(XeF2)(N2O4) (space group P-1) by optB86b-vdW -> calculated energy band gap 2.40 eV
BaZnSbF (space group P4/nmm) by HSE06 (remark: without spin-orbit coupling) -> calculated energy band gap 0.11 eV
Y2InSn3 (space group Amm2) by r2SCAN -> √⟨v_F²⟩ 6.42 10⁵ m/s, plasma frequency ωp along a 5.37 eV, plasma energy along the b direction 4.08 eV, plasma frequency along the c axis 4.19 eV
Cu6MnTaSe8 (space group F-43m) by HSE06 -> volume 23.4 Å³/atom